Calculated properties

LiTbO₂(001) surface (Pnma), Li-terminated, with a half layer of O, O and Tb beneath; r2SCAN; surface relaxation Δz of the outer Li atoms (relative to the slab center, outward positive) -0.05 Å
BaTb₂S₄ (Pnma), Dy_Tb, Wyckoff position 4c at (0.08, 0.25, 0.9), growth conditions giving the defect its lowest formation energy; r²SCAN+rVV10 with HSE06 band edges; formation energy for EF in the middle of the band gap 0.01 eV
low quartz (silica), V_Si–C_Si center; r2SCAN (remark: C_Si–v_Si(-3) may not be converged; C_Si–v_Si(-4) may not be converged; C_Si–v_Si can rearrange into a lower defect); (3-/4-) CTL above the VBM 4.79 eV
bixbyite indium oxide, Hf_In–Hf_In center; r2SCAN; minimum energy found with respect to the nearest pair for charge +2 and defect–defect distance 5.08 Å -0.01 eV; minimum energy found with respect to the nearest pair for charge +2 and defect–defect distance 5.13 Å -0.02 eV
Ag2In2TeSe3 (C2), In vacancy, in the growth that favours it most; r²SCAN+rVV10 with HSE06 band edges (remark: further charges may be stable); formation energy in the +1 charge state with the Fermi level at the valence band maximum 2.27 eV; formation energy in the 0 charge state with the Fermi level at the valence band maximum 2.49 eV; formation energy in the -1 charge state with the Fermi level at the valence band maximum 2.62 eV; formation energy in the -2 charge state with the Fermi level at the valence band maximum 3.71 eV; formation energy in the -3 charge state with the Fermi level at the valence band maximum 4.56 eV
Bi₂TiO₅(110) surface (Cmc2₁), Bi-terminated, with O beneath, from the bulk band edges; r2SCAN; conduction band minimum below the vacuum level 2.31 eV
MgAl₂TiO₆ (R3), Ga_Ti; r²SCAN with HSE06 band edges (remark: further charges may be stable); ZPL position for electron capture by a center of charge 0 3.74 eV; Franck–Condon shift for electron capture at charge 0 1.31 eV; average phonon energy for electron capture in charge state 0 66 meV; Huang–Rhys factor (lower bound) for electron capture in the 0 charge state 20.0; classical nonradiative multiphonon (NMP) barrier for electron capture in charge state 0 1.12 eV; free-to-bound emission peak (radiative electron capture, initial q = 0) 2.42 eV
calcium nitride(110) surface (Ia3̄), N-terminated, with 3 Ca beneath, from the bulk band edges; HSE06; conduction band minimum below the vacuum level 1.48 eV